According to r2SCAN on r2SCAN+rVV10 geometries, Ce dopant on the Zr site at the 180° (010) domain wall in orthorhombic Pca2_1 ZrO<sub>2</sub> (with the tetragonal pattern kept and the polar layers in register, charge 0, defect at (0, 0, 0) of the non-polar parent's cell, one defect per 54 Å² of wall) (remark: not checked against measurements) has an energy of attraction between the defect and the domain wall (negative if they repel) of 0.246 eV and an unsigned energy difference of the defect between the two domains of 0.003 eV. According to rev-vdW-DF2, the reaction NO* → N* + O* on Ni/Si-terminated NiSi(010) (axes b < a < c) (remark: not checked against measurements) has a reaction energy E<sub>rxn</sub>, non-interacting separate adsorbates of -3.03 eV. According to r2SCAN, an In atom (bonded to 5 O; 3.89 Å from the defect) at an O vacancy holding two H (charge 0; as two H on metals; the missing O was bonded to 3 In and 1 Zn; nearest metals In at 2.0 Å, In at 2.5 Å, Zn at 2.5 Å, In at 2.7 Å and In at 2.8 Å) in amorphous oxide with a metal composition of In:Ga:Zn = 5:1:3 (remark: not checked against measurements; a learned potential made the glass; includes a lasting rearrangement of the glass; with the core hole its sign may differ) has an initial-state indium 1s core-electron binding energy minus its mean value in the film without defects of 0.58 eV and an initial-state In 1s core-level binding energy shift relative to the same atom in the defect-free structure of 0.03 eV. According to r2SCAN on r2SCAN+rVV10 geometries, an O atom (bonded to C and Si, and to Si of the surface; O-C 1.44 Å, O-Si 1.92 Å, O-surface Si 1.75 Å) of intact adsorbed Si(nPr)(OMe)3 on dried amorphous SiO2, with strained, exposed Si and 1.4 free OH per nm² (coverage 0.69 per nm²) (remark: one small patch, and a learned potential made the glass; the surface is metastable, as it has a lower form) has a ground-state partial charge on O from Bader analysis of -1.42 e, an atoms-in-molecules (AIM) charge on O with the core vacancy present and its charge counted of -0.82 e and a Bader electrons gained by the adsorbate upon core-hole creation (overestimates the charge transfer) of 0.14. According to B2GP-PLYP-D3(BJ)//ωB97X-D3(BJ), gaseous Mo(NMe2) (name: (dimethylamido)molybdenum) has a quartet-state electronic energy with respect to the sextet state of 0.50 eV. According to transition-state theory on HSE06-D3(BJ)//r2SCAN+rVV10 with a ωB97M-V cluster correction, the reaction Si-H* + Si2Cl6 → Si-Si(SiCl3)Cl2* + HCl (ligand exchange on a hydrogen-ended surface; SiCl3 = trichlorosilyl) on 4H-SiC(0001), with one H on each top Si atom (0.98 nm² cell) (remark: not checked against measurements; on the hexagonally stacked one of this polytype's two terraces) has a log10(k/s⁻¹) from the adsorbed state at 300 °C of -19.7 and a log10(k/s⁻¹) from the adsorbed state at 400 °C of -14.8. At the HSE06 on r2SCAN+rVV10 geometries level, zinc-blende-type AlN alloyed with Mg and Mo at cation fractions of 25% and 8.33%, respectively (stress-free, one quasi-random Al32Mg12Mo4N48 cell) (remark: not checked against measurements) shows an energy difference from the wurtzite phase, E − E<sub>wurtzite</sub> of 9.3 meV per formula unit. According to ωB97M-V//ωB97X-D3(BJ), the gas-phase dissociative electron attachment e⁻ + SbHF2 → SbF2 + H⁻ (remark: not checked against measurements) has a thermodynamic threshold (T = 0 K) of 1.90 eV. According to B3LYP-D4/C-PCM, the first intermediate in the aqueous cleavage of the Si-N bond of Si(NH2)3-NHBH2 (a cluster model of SiBN) by water (3 further explicit waters, in pure water, associative path; at this point: adduct) has a Si–N distance to the leaving group of 1.832 angstrom, a length of the new Si-O bond of 1.689 angstrom and an angle between the newly bound group and the leaving group at the reaction center of 95 degrees. According to LAK ΔSCF on r2SCAN geometries, a Ga atom (neighbours O at 1.82, 1.85, 1.85 and 1.93 Å; nearest metal In at 3.16 Å) in amorphous In-Ga-O with In:Ga = 3:1 (defect-free, quenched sample 3) (remark: not checked against measurements; a learned potential made the glass) has a Ga 2p core-level binding energy shift relative to the Ga average in the defect-free film of 0.07 eV. According to harmonic transition-state theory on RPBE//rev-vdW-DF2, the conversion of adsorbed W(CH<sub>3</sub>) and adsorbed oxygen into adsorbed W(CH<sub>2</sub>) and adsorbed OH on W(110) has a log₁₀(k<sub>1</sub>/s⁻¹), forward step, per site with θ = 1 for each adsorbed reactant, T = 200 °C of -5.3, a log₁₀(k<sub>1</sub>/s⁻¹), forward step, per site with θ = 1 for each adsorbed reactant, T = 300 °C of -2.4, a log₁₀(k<sub>1</sub>/s⁻¹), forward step, per site with θ = 1 for each adsorbed reactant, T = 400 °C of -0.3 and a log10 of the reverse reaction rate per site in s⁻¹ at unit coverages and 300 °C of 10.3. At the r2SCAN+rVV10 level, Hf<sub>0.5</sub>Zr<sub>0.5</sub>O<sub>2</sub> in the tetragonal P42/nmc structure with Mn replacing 3.12% of the cations, charge-balanced by vacancies on 1.56% of the O sites (stress-free, one quasi-random Zr16Hf15MnO63 cell) shows a volume per cation site of 33.23 Å^3 and an overall spin moment of the cell obtained from a parallel-spin initial guess of 5 μB.